Ga on Ti's site in rutile TiO2 in P42/mnm (charge +1, spin 1, about Cs symmetry, nucleus: Ga with 6 O at 1.93 to 2.02 Å, part of the defect, 2.02 Å from the atom with the most spin) was studied in HSE06 hybrid DFT (remark: the isotropic part lacks core polarization), where its isotropic ⁶⁹Ga hyperfine coupling a equals -59.2 MHz and its axial ⁶⁹Ga hyperfine coupling b (A∥ = a + 2b) equals -0.27 MHz. The chlorine-nitrogen pair (Cl$_\text{C}$–N$_\text{i}$) in 4H-SiC (4H polytype, charge -1, Cs symmetry, atom: the defect's N, with 3 Si and 1 Cl as neighbours) was studied in HSE06 at r2SCAN's lattice (remark: further local modes may be missing), where its single-atom (Einstein) wavenumber (stiffest axis, with all other atoms held) equals 735 cm-1. A C atom (in C6H17N2OZr; bonded to 3 H and C; one of 2 alike) of the adsorbed product of the step O-Zr(NEtMe)3* + H2O → O-Zr(NEtMe)2(OH)* + HNEtMe (earlier: Zr(NEtMe)4 binds at O-H and loses NEtMe as HNEtMe) on (101) surface of α-cristobalite SiO$_2$ with a single-silanol density of 4.9 nm⁻² (adsorption density 0.61 nm⁻²) was studied in HSE06 ΔSCF on r2SCAN+rVV10 geometries (remark: its lab check passed, but had no case like this; the product may have lower forms), where its core-level C 1s binding energy (from the vacuum level of the adsorbate-free surface, calibrated to one measured line) equals 289.73 eV. Cl bound to the Ni vacancy in AlNi in Pm$\bar{3}$m, no. 221 was studied in PBEsol on rescaled r2SCAN geometries (remark: not checked against measurements; the small cell strains the interstitial, raising its energy), where its log10 of the vacancies per host atom needed to trap half of the Cl (100 °C) equals -42.5, its log10 of the vacancies per host atom needed to trap half of the Cl (400 °C) equals -23.8 and its log10 of the vacancies per host atom needed to trap half of the Cl (800 °C) equals -15.2. The iron interstitial (Fe$_\text{i}$) in zinc-blende AlP was studied in r2SCAN meta-GGA (remark: a lower state may be missing), where its unpaired electrons (charge +2) equals 4, its unpaired electrons (charge +1) equals 3, its unpaired electrons (charge 0) equals 2, its local moment on the Fe atom (charge +2, in its PAW sphere) equals 3.07 μB, its local moment on the Fe atom (charge +1, in its PAW sphere) equals 2.65 μB and its local moment on the Fe atom (charge 0, in its PAW sphere) equals 1.99 μB. the loss of one H atom from adsorbed CH$_3$C(C)CH$_3$ to the W(110) surface, leaving CH$_3$C(C)CH$_2$* and H* was studied in r2SCAN+rVV10//rev-vdW-DF2 (remark: the same calculation in rev-vdW-DF2 missed its lab check), where its activation barrier from the adsorbed reactant equals 0.40 eV. A Si atom (bonded to 4 Cl) of intact adsorbed SiCl4 on Ir(111), with a quarter layer of O in fcc hollows (2×2) (coverage 0.98 per nm²) was studied in r2SCAN ΔSCF on r2SCAN+rVV10 geometries (remark: not checked against measurements; at best metastable, as a reacted form is lower), where its core-level Si 2p3/2 binding-energy shift (relative to Si bonded to 4 Cl in gaseous SiCl4, after adding the adsorbate-free surface's work function) equals -1.23 eV, its initial-state part of the Si 2p3/2 shift (relative to Si bonded to 4 Cl in gaseous SiCl4, after adding the adsorbate-free surface's work function) equals 0.74 eV and its final-state (screening) part of the Si 2p3/2 shift (relative to Si bonded to 4 Cl in gaseous SiCl4, after adding the adsorbate-free surface's work function) equals -1.97 eV. Within HSE06 on r2SCAN+rVV10 geometries, polar orthorhombic (Pca21) ZrO2 with Y on 6.25% of the cation sites and compensating vacancies on 1.56% of the O sites ((001) film at 0% biaxial strain, one quasi-random Zr30Y2O63 cell) (remark: not checked against measurements) is found to have a calculated band gap (counting any defect levels) of 4.8 eV. Within ωB97M-V//ωB97X-D3(BJ), the reaction GeH$_2$F$_2$(g) → GeH$_2$F(g) + F(g) (remark: not checked against measurements) is found to have a bond dissociation energy at 0 K of 5.48 eV. Within r2SCAN meta-GGA, a silver-on-tantalum substitution (Ag$_\text{Ta}$) in B-Ta$_2$O$_5$ (remark: this charge state isn't settled) is found to have a Bader charge of the Ag atom (defect charge +4) of 1.45 e, a Bader charge of the Ag atom (defect charge 0) of 1.65 e and a Bader charge of the Ag atom (defect charge -2) of 1.39 e. Within transition-state theory on r2SCAN+rVV10, the reaction AsH3 → AsH2* + H* on bare Si$_{0.5}$Ge$_{0.5}$(100) slab whose surface dimers are buckled with p(2×2) periodicity (1.22 nm² supercell, gas pressure 10 Pa) (remark: this method missed its lab check on sticking probabilities; a by-product's leaving isn't counted; a lower path may exist; one random arrangement of the alloy; the product can fall back, so it assumes a further step that takes 1 s) is found to have a log10 of the net rate per site in s⁻¹, ignoring competing reactions (150 °C) of 4.5, a log10 of the net rate per site in s⁻¹, ignoring competing reactions (250 °C) of 4.4, a log10 of the net rate per site in s⁻¹, ignoring competing reactions (350 °C) of 2.6 and a log10 of the net rate per site in s⁻¹, ignoring competing reactions (450 °C) of 0.7. CH$_2$CH on Al-terminated Al$_3$Ta(110) was studied in r2SCAN+rVV10//rev-vdW-DF2 (remark: the same calculation in rev-vdW-DF2 missed its lab check), where its formation energy (against CH4(g) and H2(g)) equals 2.46 eV. Hf$_{0.5}$Zr$_{0.5}$O$_2$ (polar orthorhombic, No. 29) doped with Gd on 3.12% of cation sites and F on 1.56% of anion sites (unstressed, one Zr$_{16}$Hf$_{15}$GdO$_{63}$F SQS, +P to −P along the lowest unconstrained path located, 32 f.u. switched) was studied in HSE06 on r2SCAN+rVV10 geometries (remark: not checked against measurements), where its switching barrier equals 65.3 meV per formula unit. Within transition-state theory on optB88-vdW//r2SCAN+rVV10, the reaction O-H* + Hf(NMe2)4 → O-Hf(NMe2)3* + HNMe2 (Hf(NMe2)4 = tetrakis(dimethylamido)hafnium) at a full inhibitor layer of ethanol (bound by EtOH + OH* → C2H5O* + H2O; 5.4 per nm²) on a-Al$_2$O$_3$ (7.2 OH/nm²) (1.11 nm² supercell, gas pressure 10 Pa) (remark: not checked against measurements; a surface atom is drawn up, over an unknown barrier; from a constrained structure, not a true saddle; one patch of a glass that a learned potential made; the slab has a lower form; the top may be a constrained point on the way into the layer; with estimated vibrations) is found to have a log10 of the rate constant of the reaction from the adsorbed state in s⁻¹ (250 °C) of -3.1. wurtzite AlN with O replacing N at the 180° domain wall on (10$\bar{1}$0) (zigzag IDB* wall, defect charge q = +1, A$_{wall}$ = 185 Å² per defect) was studied in LDA on r2SCAN+rVV10 geometries (remark: not checked against measurements; uncorrected for its images' field, which can attract the wall), where its binding energy to the wall (positive if they attract) equals 0.133 eV and its size of its energy difference between the two domains equals 0.000 eV. gaseous BS (name: boron monosulfide) was studied in binary-encounter-Bethe (BEB) theory on Hartree-Fock orbitals with an ωB97M-V threshold (remark: not checked against measurements), where its total electron-impact ionization cross section at 100 eV equals 5.02 Å², its total electron-impact ionization cross section at 200 eV equals 3.74 Å², its total electron-impact ionization cross section at 500 eV equals 2.09 Å² and its total electron-impact ionization cross section at 1000 eV equals 1.24 Å². An In atom (bonded to 5 O; to 6 O without the defect; 2.48 Å from the defect) at an O vacancy (charge 0; the missing O was bonded to 4 In; nearest metals In at 1.6 Å, In at 1.8 Å, In at 2.4 Å, In at 2.5 Å and In at 3.7 Å) in amorphous In$_2$O$_3$ was studied in r2SCAN meta-GGA (remark: such values missed their lab check, which had only other elements; a learned potential made the glass), where its quadrupole coupling C_Q of ¹¹⁵In equals -276 MHz and its field-gradient asymmetry η equals 0.21. O vacancy with added H near the amorphous HfO$_2$/amorphous InGaZnO$_4$ interface (depth in a-HfO$_2$ = 1.9 Å, relative to interface 1) was studied in r2SCAN meta-GGA (remark: one site in one model; includes a wider rearrangement of the stack; a lower structure may be missing; the passivant doesn't stay bonded at the defect; not checked against measurements), where its binding energy (positive if bound) relative to interstitial H 5.6 Å into the amorphous HfO2 (Fermi level at the VBM of amorphous InGaZnO4) equals 0.86 eV and its binding energy (positive if bound) relative to interstitial H 5.6 Å into the amorphous HfO2 (Fermi level at the CBM of amorphous InGaZnO4) equals 0.86 eV. Within rev-vdW-DF2 with HSE06 band edges, a boron-on-magnesium substitution (B$_\text{Mg}$) in rutile MgF$_2$ in P4$_2$/mnm, no. 136 (chemical potentials referenced to the elemental phases) (remark: not checked against measurements) is found to have a formation energy with Fermi level in mid gap of 5.12 eV and a most stable charge with Fermi level in mid gap of 1 e. the transition state of the gas-phase oxygen transfer MoOCl3 + CO → MoCl3 + CO2 (doublet path) was studied in ωB97X-D3(BJ), where its magnitude of the imaginary frequency equals 674 cm-1, its Mo-C distance (additional bond between the two reactants) equals 2.02 Å, its Mo-C Mayer bond order (additional bond between the two reactants) equals 0.74, its total Hirshfeld charge on the first reactant's atoms equals 0.08 e and its net spin population on the first reactant's atoms equals 0.98. The reaction Hf* + 4 F* + 3 CF3COOH(g) → Hf vacancy + HfF(CF3COO)3(g) + 3 HF(g) at a top Hf atom (originally bonded to 6 F) on HfF$_4$ (100) (in-plane supercell area: 1.52 nm2) was studied in HSE06-D3(BJ)//r2SCAN+rVV10 (remark: r2SCAN+rVV10 missed its lab check on which materials etch), where its overall reaction energy per atom removed equals 3.76 eV. A Si vacancy (charge +1; spin moment 1 μB; 3.9 Å into the 4H-SiC from the interface at the C face (000-1) of 4H-SiC; nearest its centre are C at 0.4 Å, C at 1.7 Å and C at 1.7 Å) in a stack of SiO$_2$ on the polar planes of SiC (4H polytype, model 4) was studied in PBEsol on HSE06 geometries (remark: atoms' shifts narrowly missed their lab check; one small model of the interface; atoms move off their sites), where its initial-state Si 2p binding-energy shift caused by the defect (one atom 3.1 Å from the defect's centre, the higher in value of 2 sorts there) equals 0.94 eV, its initial-state Si 2p binding-energy shift caused by the defect (one atom 3.2 Å from the defect's centre, the lower in value of 2 sorts there) equals 0.24 eV, its initial-state Si 2p binding-energy shift caused by the defect (mean over 2 atoms 3.2 Å from the defect's centre, the higher in value of 2 sorts there) equals 0.93 eV and its initial-state C 1s binding-energy shift caused by the defect (one atom 3.4 Å from the defect's centre) equals 0.17 eV. Cl⁻ production by DEA to gas-phase Te(CF$_3$)Cl with Te(CF$_3$) as the neutral fragment was studied in ωB97M-V//ωB97X-D3(BJ) (remark: not checked against measurements), where its thermochemical threshold energy at 0 K equals -1.04 eV. oxygen interstitial defect in amorphous In-Ga-Zn oxide of metal composition In:Ga:Zn = 4:1:1 (at a site where it rests at charge 0 as a peroxide ion, with O bonded to Ga at 1.94 Å, Zn at 2.11 Å, In at 2.47 Å, and O bonded to In at 2.25 Å, In at 2.29 Å) was studied in HSE06 hybrid DFT (remark: a learned potential made the glass; not checked against measurements, and a related check on crystals missed; the RPA puts such levels lower in energy; one site in one model), where its transition level below conduction band (0/-2) equals 0.69 eV.